According to DFT (PBEsol), ordered Nb0.75Ta0.25Ru in No. 123 has an elastic stiffness constant C33 of 363.7 GPa, an elastic stiffness constant C44 of 64.91 GPa, a ν_VRH of 0.355, a longitudinal wave velocity of the polycrystalline aggregate of 5.556 km/s, a shear sound speed (polycrystalline) of 2.637 km/s and a Debye characteristic temperature from elastic data of 353.8 K.
At the r2SCAN meta-GGA level, Y2PbC in No. 194 shows an elastic stiffness constant C33 of 151.9 GPa, an elastic stiffness constant C44 of 45.77 GPa, a ν_VRH of 0.238, a longitudinal wave velocity of the polycrystalline aggregate of 4.529 km/s, a shear sound speed (polycrystalline) of 2.655 km/s and a Debye characteristic temperature from elastic data of 308.3 K.
At the GAM level, HfFeSi in P4/nmm (remark: doubtful: it relaxed to a cell whose proportions differ from the given one's by over 8%) shows an elastic stiffness constant C33 of 363.3 GPa, an elastic stiffness constant C44 of 129.2 GPa, a ν_VRH of 0.241, a longitudinal wave velocity of the polycrystalline aggregate of 6.070 km/s, a shear sound speed (polycrystalline) of 3.545 km/s and a Debye characteristic temperature from elastic data of 483.1 K.
According to r²SCAN+rVV10, ZrS2 in No. 166 has an elastic stiffness constant C33 of 35.29 GPa, an elastic stiffness constant C44 of 6.03 GPa and a ν_VRH of 0.257.
According to r2SCAN meta-GGA, HfZrSiP in No. 187 has an elastic stiffness constant C33 of 238.2 GPa, an elastic stiffness constant C44 of 116.5 GPa, a ν_VRH of 0.285, a longitudinal wave velocity of the polycrystalline aggregate of 5.485 km/s, a shear sound speed (polycrystalline) of 3.009 km/s and a Debye characteristic temperature from elastic data of 373.5 K.
According to DFT (PBEsol), HfNb3N2 in No. 99 has an elastic stiffness constant C33 of 396.2 GPa, an elastic stiffness constant C44 of 86.78 GPa, a ν_VRH of 0.289, a longitudinal wave velocity of the polycrystalline aggregate of 6.031 km/s, a shear sound speed (polycrystalline) of 3.288 km/s and a Debye characteristic temperature from elastic data of 459.3 K.
At the r2SCAN meta-GGA level, Rh2Cu3 in R-3m shows an elastic stiffness constant C33 of 332.2 GPa, an elastic stiffness constant C44 of 71.69 GPa, a ν_VRH of 0.309, a longitudinal wave velocity of the polycrystalline aggregate of 5.528 km/s, a shear sound speed (polycrystalline) of 2.907 km/s and a Debye characteristic temperature from elastic data of 416.2 K.
According to HSE06 hybrid DFT, PbMoO4 in I41/amd has an elastic stiffness constant C33 of 139.5 GPa, an elastic stiffness constant C44 of 16.11 GPa, a ν_VRH of 0.374, a longitudinal wave velocity of the polycrystalline aggregate of 3.889 km/s, a shear sound speed (polycrystalline) of 1.746 km/s and a Debye characteristic temperature from elastic data of 226.8 K. In experiments on PbMoO4 (I41/a), the Poisson's ratio is 0.35, the longitudinal speed of sound is 3630 m/s and the transverse speed of sound is 1.876 km/s (298 K, Hill average from single-crystal elastic constants, ultrasonic pulse). In experiments on PbMoO4 (scheelite, I41/a), the Debye temperature is 190 K (from elastic constants).
At the rev-vdW-DF2 level, Ag2MoTe4 in No. 121 shows an elastic stiffness constant C33 of 29.49 GPa, an elastic stiffness constant C44 of 12.56 GPa and a ν_VRH of 0.261.
According to r2SCAN meta-GGA, CsNa2SbSe4 in I-42m has an elastic stiffness constant C33 of 21.79 GPa, an elastic stiffness constant C44 of 6.60 GPa, a ν_VRH of 0.310, a longitudinal wave velocity of the polycrystalline aggregate of 2.802 km/s, a shear sound speed (polycrystalline) of 1.470 km/s and a Debye characteristic temperature from elastic data of 151.2 K.
At the HSE06 hybrid DFT level, ordered Sn0.5Ge0.5O2 in No. 119 shows an elastic stiffness constant C33 of 260.2 GPa, an elastic stiffness constant C44 of 66.22 GPa, a ν_VRH of 0.327, a longitudinal wave velocity of the polycrystalline aggregate of 6.874 km/s, a shear sound speed (polycrystalline) of 3.486 km/s and a Debye characteristic temperature from elastic data of 509.1 K.
At the r2SCAN meta-GGA level, Zr4WC4 in No. 87 shows an elastic stiffness constant C33 of 404.1 GPa, an elastic stiffness constant C44 of 119.3 GPa, a ν_VRH of 0.221, a longitudinal wave velocity of the polycrystalline aggregate of 7.084 km/s, a shear sound speed (polycrystalline) of 4.241 km/s and a Debye characteristic temperature from elastic data of 584.3 K.
According to r2SCAN meta-GGA, Zr8Ru3Pd in No. 123 (in the Ti8Ru3Pd lattice) has an elastic stiffness constant C33 of 360.7 GPa, an elastic stiffness constant C44 of 125.7 GPa, a ν_VRH of 0.345, a longitudinal wave velocity of the polycrystalline aggregate of 6.572 km/s, a shear sound speed (polycrystalline) of 3.200 km/s and a Debye characteristic temperature from elastic data of 430.8 K.
According to DFT (PBEsol), Sr2AuP in No. 160 (in the Ba2AuP lattice) has an elastic stiffness constant C33 of 30.27 GPa, an elastic stiffness constant C44 of 6.60 GPa and a ν_VRH of 0.246.
At the HSE06 hybrid DFT level, Pt5CuSi in P4/mmm (on the lattice of Pt5AgSi) shows an elastic stiffness constant C33 of 232.7 GPa, an elastic stiffness constant C44 of 62.63 GPa, a ν_VRH of 0.346, a longitudinal wave velocity of the polycrystalline aggregate of 4.015 km/s, a shear sound speed (polycrystalline) of 1.949 km/s and a Debye characteristic temperature from elastic data of 261.1 K.
At the DFT (PBEsol) level, AuRhO2 in No. 194 shows an elastic stiffness constant C33 of 365.4 GPa, an elastic stiffness constant C44 of 29.97 GPa, a ν_VRH of 0.384, a longitudinal wave velocity of the polycrystalline aggregate of 4.796 km/s, a shear sound speed (polycrystalline) of 2.079 km/s and a Debye characteristic temperature from elastic data of 299.8 K.
At the r2SCAN meta-GGA level, W4Mo3 in No. 166 shows an elastic stiffness constant C33 of 477.0 GPa, an elastic stiffness constant C44 of 159.3 GPa, a ν_VRH of 0.289, a longitudinal wave velocity of the polycrystalline aggregate of 5.679 km/s, a shear sound speed (polycrystalline) of 3.091 km/s and a Debye characteristic temperature from elastic data of 409.2 K.
According to r2SCAN meta-GGA, ordered Sr0.25Ba0.75Au in No. 156 (in the SrCa3Au4 lattice) has an elastic stiffness constant C33 of 10.62 GPa, an elastic stiffness constant C44 of 13.06 GPa, a ν_VRH of 0.340, a longitudinal wave velocity of the polycrystalline aggregate of 2.132 km/s, a shear sound speed (polycrystalline) of 1.050 km/s and a Debye characteristic temperature from elastic data of 112.2 K.
According to DFT (PBEsol), RhPt5Cu4 in No. 123 has an elastic stiffness constant C33 of 268.6 GPa, an elastic stiffness constant C44 of 102.7 GPa, a ν_VRH of 0.352, a longitudinal wave velocity of the polycrystalline aggregate of 4.562 km/s, a shear sound speed (polycrystalline) of 2.178 km/s and a Debye characteristic temperature from elastic data of 306.6 K.
At the DFT (PBEsol) level, Cs2TiClBr5 in No. 107 (in the Cs2HfClBr5 lattice) shows an elastic stiffness constant C33 of 13.53 GPa, an elastic stiffness constant C44 of 5.95 GPa, a ν_VRH of 0.249, a longitudinal wave velocity of the polycrystalline aggregate of 1.901 km/s, a shear sound speed (polycrystalline) of 1.099 km/s and a Debye characteristic temperature from elastic data of 111.7 K.
At the r2SCAN meta-GGA level, HfZr4Hg in No. 123 (in the HfZr4Zn lattice) shows an elastic stiffness constant C33 of 129.6 GPa, an elastic stiffness constant C44 of 67.95 GPa, a ν_VRH of 0.389, a longitudinal wave velocity of the polycrystalline aggregate of 3.928 km/s, a shear sound speed (polycrystalline) of 1.673 km/s and a Debye characteristic temperature from elastic data of 202.1 K.
At the r²SCAN+D3(BJ) level, LuOI in No. 129 (in the NpOI lattice) shows an elastic stiffness constant C33 of 19.45 GPa, an elastic stiffness constant C44 of 8.33 GPa and a ν_VRH of 0.146.
According to DFT (PBEsol), Ni5Sn2 in No. 123 has an elastic stiffness constant C33 of 208.2 GPa, an elastic stiffness constant C44 of 84.32 GPa, a ν_VRH of 0.347, a longitudinal wave velocity of the polycrystalline aggregate of 5.054 km/s, a shear sound speed (polycrystalline) of 2.446 km/s and a Debye characteristic temperature from elastic data of 341.5 K.
At the DFT (PBEsol) level, Zr4Si2CN in No. 164 (in the Ti4Si2CN lattice) shows an elastic stiffness constant C33 of 605.7 GPa, an elastic stiffness constant C44 of 263.0 GPa, a ν_VRH of 0.322, a longitudinal wave velocity of the polycrystalline aggregate of 8.917 km/s, a shear sound speed (polycrystalline) of 4.569 km/s and a Debye characteristic temperature from elastic data of 660.1 K.